Calculated properties

W at a Ni site of the [001] Σ5 (310) symmetric tilt grain boundary in C1 (CaF2-type) NiSi2, 1 solute atom per 0.92 nm² by r²SCAN (remark: not checked against measurements; the solute relaxes over 1 Å off that site) => E_seg at the most stable segregation site, relative to a substitutional site in bulk NiSi2 (negative if bound) -0.82 eV
Ti on a Si site at the Si-terminated NiSi2(111)/O-terminated α-quartz SiO2(0001) coincidence interface, solute in place of Si, 3.5 Å away from the interface plane, areal density one solute per 0.88 nm², 7:4 cell matching, rotation angle 19.1°, SiO2 in-plane strains of 2.4% and 2.4% by r²SCAN (remark: not checked against measurements; an idealized interface, with no sites tried inside the SiO2; the partner has distorted) => impurity segregation energy with respect to a substitutional lattice site in bulk NiSi2 (negative if bound) -0.03 eV